{"formula": "TiSnPt2S8", "sg": "C2/m", "case": "-0.8% uniaxial strain along [001]", "xc": "GFN1-xTB (tight binding)", "volume [A^3/atom]": 18.9}
{"formula": "brookite (TiO2)", "case": "+2.25% [010]/[001] shear strain", "experiment": "unstrained TiO2 (anatase, I41/amd): hole mass 0.8 m_e", "xc": "DFT-PBEsol", "harmonic average of the effective mass of holes over crystal directions [m0]": 1.478, "strain energy [meV per atom]": 1.451, "shear component of the stress tensor [GPa]": 1.937}